Task: estimate the DFT (LDA) result for a (001) film of CoPt (about 9 Å thick ({311} on the underlying cubic axes), with Ni for the outermost Pt).
Answer: work function 4.79 eV

Task: estimate the PET-OMat-S (machine-learned potential) result for a neutral Te vacancy defect (site 1 of 4) in monoclinic SnGe<sub>4</sub>STe<sub>4</sub> in #8 (30-atom cell, from the pure elements).
Answer: formation energy 1.53 eV